Computed values

Cs2AuBi in Cmcm (-3% biaxial strain in the (100) plane) was studied in DFT (r2SCAN), where its volume equals 42.8 A^3/atom.
Within DFT (PBEsol), ZnCu$_{2}$Mn in P4/mmm, no. 123 (-1.5% (001) biaxial strain) is found to have an a-axis length of 2.610 angstrom, a cell length c of 7.071 angstrom, a crystal density of 8.527 g cm⁻³, a ⟨d$_{NN}$⟩ of 2.555 angstrom, a shortest bond length from Mn to its first coordination sphere of 2.554 angstrom and a longest Mn–neighbour distance in the first coordination sphere of 2.610 angstrom.